Calculated properties

Task: estimate the HSE06+rVV10 on r2SCAN+rVV10 geometries result for one Pb atom on free-standing monolayer h-BN with a four-atom hole (one N and its three neighbours) whose 6 rim atoms are replaced by O (remark: not checked against measurements; assumes that the spin changes freely).
Answer: through-sheet diffusion barrier from where the atom lands 1.17 eV

Task: estimate the r2SCAN+rVV10 result for lone Ga adatom on a suspended 1H-MoS2 sheet, one layer thick, where the three S columns around one ring are vacant (remark: not checked against measurements; leaving the opening costs more).
Answer: through-sheet diffusion barrier from where the atom lands 0.91 eV and trans-sheet penetration energy barrier measured from the deepest adsorption or binding site 0.92 eV

Task: estimate the r2SCAN+rVV10 result for single Ga atom on S-deficient freestanding monolayer 1T-ZrS2, with a closest pair of S atoms removed from the top and bottom surfaces (remark: not checked against measurements; may not be converged; the empty opening is metastable; assumes that the spin changes freely).
Answer: through-sheet diffusion barrier from where the atom lands 0.39 eV

Task: estimate the r2SCAN+rVV10 result for one Ga atom on free-standing monolayer 1H-WSe2 with two neighbouring Se vacancies in the upper face (remark: not checked against measurements).
Answer: top-to-bottom penetration barrier (Eb) from the as-landed adsorbed state 3.44 eV and crossing barrier from the lower face to the upper face, with the landed adatom as initial state 2.63 eV

Task: estimate the rev-vdW-DF2 on r2SCAN+rVV10 geometries result for one H atom on suspended monolayer hexagonal BN with a 21.8° tilt boundary composed of pentagon and heptagon rings that has B–B bonds (the relaxed defect's two sides differ, and one is called the upper) (remark: r2SCAN+rVV10 missed the one such barrier measured; the atom probably desorbs more easily than it passes; partly strain, at r2SCAN+rVV10's lattice constant).
Answer: barrier for passage through the layer for an atom arriving from above, measured from where it lands 1.60 eV and below-to-above crossing barrier from the landing site 1.17 eV

Task: estimate the rev-vdW-DF2 on r2SCAN+rVV10 geometries result for one Sr atom on suspended single-layer 1H-MoTe2 with one O substituting for Te on the upper side (remark: not checked against measurements).
Answer: top-to-bottom penetration barrier (Eb) from the as-landed adsorbed state 3.53 eV and crossing barrier from the lower face to the upper face, with the landed adatom as initial state 2.17 eV

Task: estimate the HSE06+rVV10 on r2SCAN+rVV10 geometries result for a lone Cs atom on free-standing graphene with a N–O alternately co-doped double vacancy (4 rim atoms substituted) (remark: not checked against measurements).
Answer: through-sheet diffusion barrier from where the atom lands 6.57 eV

Q: What does RPBE on r2SCAN+rVV10 geometries give for one In atom on free-standing pristine graphene, at 4% biaxial tension (remark: not checked against measurements)?
A: The through-sheet diffusion barrier from where the atom lands is 10.66 eV.

Q: What does HSE06+rVV10 on r2SCAN+rVV10 geometries give for one Ca atom on free-standing monolayer 1H-WSe2 with one Se vacancy in the upper face (remark: not checked against measurements)?
A: The top-to-bottom penetration barrier (Eb) from the as-landed adsorbed state is 6.12 eV and the crossing barrier from the lower face to the upper face, with the landed adatom as initial state is 4.24 eV.

Q: What does RPBE-D3(0) on r2SCAN+rVV10 geometries give for one silicon atom on suspended monolayer 1H-WS2 with a single top-side sulfur vacancy (remark: r2SCAN+rVV10 missed the one such barrier measured; bonds of the sheet break open; the atom probably desorbs more easily than it passes; assumes that the spin changes freely; partly strain, at r2SCAN+rVV10's lattice constant)?
A: The barrier for passage through the layer for an atom arriving from above, measured from where it lands is 4.35 eV and the below-to-above crossing barrier from the landing site is 2.26 eV.

Task: estimate the r2SCAN+rVV10 result for one Zn atom on suspended single-layer 1H-MoTe2 with one O substituting for Te on the upper side (remark: not checked against measurements; assumes that the spin changes freely).
Answer: top-to-bottom penetration barrier (Eb) from the as-landed adsorbed state 2.26 eV and crossing barrier from the lower face to the upper face, with the landed adatom as initial state 1.88 eV

Task: estimate the RPBE-D3(0) on r2SCAN+rVV10 geometries result for one H atom on free-standing graphene with a 21.8° tilt boundary of pentagons and heptagons (remark: r2SCAN+rVV10 missed the one such barrier measured; bonds of the sheet break open; the atom probably desorbs more easily than it passes; partly strain, at r2SCAN+rVV10's lattice constant).
Answer: permeation barrier across the sheet relative to the landing site 2.91 eV

Q: What does RPBE-D3(0) on r2SCAN+rVV10 geometries give for one C atom on free-standing graphene with a divacancy rebuilt as three pentagons and three heptagons (remark: r2SCAN+rVV10 missed the one such barrier measured; bonds of the sheet break open; may not be converged; only between two bound sites, not for getting free; leaving the opening costs more; changing places with one of the sheet's atoms may be far easier; partly strain, at r2SCAN+rVV10's lattice constant)?
A: The permeation barrier across the sheet relative to the landing site is 0.71 eV.

Q: What does rev-vdW-DF2 on r2SCAN+rVV10 geometries give for one S atom on free-standing monolayer h-BN, four-atom hole around one B (that B and its three neighbours removed) (remark: r2SCAN+rVV10 missed the one such barrier measured; bonds of the sheet break open; only between two bound sites, not for getting free; leaving the opening costs more; partly strain, at r2SCAN+rVV10's lattice constant)?
A: The permeation barrier across the sheet relative to the landing site is 0.53 eV.

Q: What does RPBE on r2SCAN+rVV10 geometries give for an isolated Pt atom on suspended defect-free single-layer 2H-MoS2, strained 6% biaxially in tension (remark: not checked against measurements; assumes that the spin changes freely)?
A: The through-sheet diffusion barrier from where the atom lands is 1.58 eV.

Q: What does r2SCAN+rVV10 give for one C atom on free-standing monolayer h-BN, four-atom hole around one N (that N and its three neighbours removed) (remark: r2SCAN+rVV10 missed the one such barrier measured; the atom falls into the opening, which then holds it; leaving the opening costs more)?
A: The permeation barrier across the sheet relative to the landing site is 0.00 eV.

Task: estimate the RPBE on r2SCAN+rVV10 geometries result for isolated Ti atom on a suspended pristine 1T-PtS2 monolayer (remark: not checked against measurements; may not be converged; a trap on the path costs more to leave).
Answer: through-sheet diffusion barrier from where the atom lands 0.38 eV

Q: What does HSE06+rVV10 on r2SCAN+rVV10 geometries give for one Re atom on suspended single-layer 1H-WSe2 with one O substituting for Se on the upper side (remark: not checked against measurements; a trap on the path costs more to leave; leaving the opening costs more; this method shows no barrier at that structure)?
A: The top-to-bottom penetration barrier (Eb) from the as-landed adsorbed state is -0.16 eV.

Task: estimate the HSE06-D3(BJ) on r2SCAN+rVV10 geometries result for a single P atom on a pristine freestanding 1H-WSe2 monolayer (remark: r2SCAN+rVV10 missed the one such barrier measured; bonds of the sheet break open; a trap on the path costs more to leave; the atom probably desorbs more easily than it passes; partly strain, at r2SCAN+rVV10's lattice constant).
Answer: permeation barrier across the sheet relative to the landing site 2.03 eV

Q: What does r2SCAN+rVV10 give for one Cs atom on free-standing monolayer h-BN with a four-atom hole (one N and its three neighbours) whose 6 rim atoms each carry one H (remark: not checked against measurements)?
A: The through-sheet diffusion barrier from where the atom lands is 2.67 eV.

Task: estimate the HSE06+rVV10 on r2SCAN+rVV10 geometries result for one Au atom on a free-standing trigonal-prismatic (1H) MoSe2 monolayer with two adjacent Se top-bottom pairs missing (remark: not checked against measurements; leaving the opening costs more).
Answer: through-sheet diffusion barrier from where the atom lands 0.67 eV

Q: What does HSE06-D3(BJ) on r2SCAN+rVV10 geometries give for a single B atom on a pristine freestanding 1H-WS2 monolayer (remark: r2SCAN+rVV10 missed the one such barrier measured; bonds of the sheet break open; only between two bound sites, not for getting free; partly strain, at r2SCAN+rVV10's lattice constant)?
A: The permeation barrier across the sheet relative to the landing site is 0.33 eV.

Task: estimate the HSE06+rVV10 on r2SCAN+rVV10 geometries result for one Pb atom on free-standing monolayer 1T-ZrS2 with one S vacancy in the upper face (remark: not checked against measurements).
Answer: top-to-bottom penetration barrier (Eb) from the as-landed adsorbed state 3.57 eV and crossing barrier from the lower face to the upper face, with the landed adatom as initial state 2.52 eV

Task: estimate the HSE06+rVV10 on r2SCAN+rVV10 geometries result for one Sn atom on suspended single-layer 1H-MoSe2 with one O substituting for Se on the upper side (remark: not checked against measurements; assumes that the spin changes freely).
Answer: top-to-bottom penetration barrier (Eb) from the as-landed adsorbed state 3.80 eV and crossing barrier from the lower face to the upper face, with the landed adatom as initial state 3.40 eV

Task: estimate the rev-vdW-DF2 on r2SCAN+rVV10 geometries result for Sr adatom on free-standing 1H-MoS2 monolayer with a θ = 21.8° 5-7 tilt GB featuring S-S bonds (remark: not checked against measurements).
Answer: through-sheet diffusion barrier from where the atom lands 4.51 eV

Task: estimate the rev-vdW-DF2 on r2SCAN+rVV10 geometries result for one F atom on free-standing graphene with a trivacancy (remark: r2SCAN+rVV10 missed the one such barrier measured; only between two bound sites, not for getting free; leaving the opening costs more; partly strain, at r2SCAN+rVV10's lattice constant).
Answer: permeation barrier across the sheet relative to the landing site 0.18 eV

Q: What does RPBE-D3(0) on r2SCAN+rVV10 geometries give for a single Cl atom on a pristine freestanding 1H-MoS2 monolayer (remark: r2SCAN+rVV10 missed the one such barrier measured; bonds of the sheet break open; new bonds form within the sheet; the atom probably desorbs more easily than it passes; partly strain, at r2SCAN+rVV10's lattice constant)?
A: The permeation barrier across the sheet relative to the landing site is 8.05 eV.

Task: estimate the rev-vdW-DF2 on r2SCAN+rVV10 geometries result for a single Nb adatom on free-standing graphene containing a reconstructed V2(555-777) divacancy (remark: not checked against measurements).
Answer: through-sheet diffusion barrier from where the atom lands 3.21 eV

Task: estimate the RPBE on r2SCAN+rVV10 geometries result for one Mg adatom on free-standing monolayer 1T-PtSe2 with one Pt vacancy (remark: not checked against measurements; may not be converged; a trap on the path costs more to leave; from below, a trap on the path costs more to leave; leaving the opening costs more).
Answer: crossing barrier from the lower face to the upper face, with the landed adatom as initial state 0.93 eV

Task: estimate the rev-vdW-DF2 on r2SCAN+rVV10 geometries result for single Nb atom on S-deficient freestanding monolayer 1T-SnS2, with a closest pair of S atoms removed from the top and bottom surfaces (remark: not checked against measurements; a trap on the path costs more to leave).
Answer: through-sheet diffusion barrier from where the atom lands 1.22 eV

Q: What does RPBE on r2SCAN+rVV10 geometries give for one Sc atom on free-standing monolayer 1H-MoSe2 with O in place of one Se of the upper face (remark: not checked against measurements; a trap on the path costs more to leave; from below, a trap on the path costs more to leave)?
A: The top-to-bottom penetration barrier (Eb) from the as-landed adsorbed state is 2.34 eV and the crossing barrier from the lower face to the upper face, with the landed adatom as initial state is 1.11 eV.

Q: What does RPBE on r2SCAN+rVV10 geometries give for one In atom on free-standing pristine monolayer 1H-MoS2, at 6% biaxial tension (remark: not checked against measurements)?
A: The through-sheet diffusion barrier from where the atom lands is 3.93 eV.